HSE06 on r2SCAN geometries predicts that an O atom (bonded to 2 In and 1 Zn; 2.61 Å from the defect) at interstitial H (charge -1; as H on metal; nearest metals Zn at 1.7 Å, In at 2.0 Å, Zn at 2.5 Å, In at 3.1 Å and In at 3.3 Å) in a-In-Zn-O (cation ratio In:Zn = 2:1) (remark: such values missed their lab check; a learned potential made the glass; usually not the lowest form at this charge; includes a lasting rearrangement of the glass; the sign means little, as η is near 1) has a quadrupole coupling C_Q of ¹⁷O of 3.25 MHz.
HSE06 on r2SCAN geometries gives an O atom (bonded to 1 In and 2 Ga; 2.98 Å from the defect) at an O vacancy (charge +2; the missing O was bonded to 1 In and 2 Ga; nearest metals Ga at 2.5 Å, In at 2.7 Å, In at 3.4 Å, Ga at 3.6 Å and Ga at 3.7 Å) in a-In-Ga-O (cation ratio In:Ga = 1:5) (remark: such values missed their lab check; a learned potential made the glass; includes a lasting rearrangement of the glass) a quadrupole coupling C_Q of ¹⁷O of 5.08 MHz.